Computed values

Within r2SCAN+rVV10, the band of the N-H stretch of hydrogen-bonded NH bonded to two Si (the lower in wavenumber of 2 such; one mode per cell) at the reacting site after the step N-H* + SiCl4 → N-SiCl3* + HCl on β-Si3N4(0001) with 6.0 NH2/nm² and 6.0 NH/nm² (1.5 nm² cell) (remark: not checked against measurements; the product may have lower forms) is found to have an IIR per cell (E ⊥ surface) of 150 km/mol.
Within DFT (PBEsol), the band of the Si-O stretch of OH bonded to Si (mixed with the bend of OH bonded to Si; motion of the slab's own bonds; 2 modes per cell) at the reacting site after the step O-Mo(NMe2)3* → O-MoH(NMe2)2* + MeN=CH2 (earlier: Mo(NMe2)4 binds at O-H and loses NMe2 as HNMe2) on α-cristobalite SiO2(101) with 4.9 single silanols per nm² (1.6 nm² cell) (remark: not checked against measurements; the product may have lower forms; rough, from few k-points) is found to have an in-plane IR intensity per cell (x + y) of 320 km/mol.